With PBEsol on HSE06 geometries, we obtain for the Ge–S complex (Ge_Si–S_O) in low quartz (SiO2) (charge -1, spin 1/2, about C1 symmetry, nucleus: S with 1 Si at 2.03 Å and 1 Ge at 2.39 Å, part of the defect, 2.39 Å from the atom with the most spin) (remark: a lower, rearranged state exists; the isotropic part lacks core polarization) an isotropic hyperfine parameter a for ³³S of 46.2 MHz and a b(³³S) [A∥ = a + 2b] of 31.5 MHz. With HSE06 hybrid DFT, we obtain for the S–F complex (S_O–F_i) in monoclinic HfO2 (charge 0, spin 1/2, on the O site with 3 Hf at a mean 2.08 Å, about C1 symmetry, nucleus: S with 3 O at 2.24 to 2.53 Å, 4 Hf at 2.45 to 2.64 Å and 1 F at 2.54 Å, part of the defect and with the most spin) (remark: this charge is never the stable one; the isotropic part lacks core polarization) an isotropic hyperfine parameter a for ³³S of 25.8 MHz and a b(³³S) [A∥ = a + 2b] of 59.1 MHz.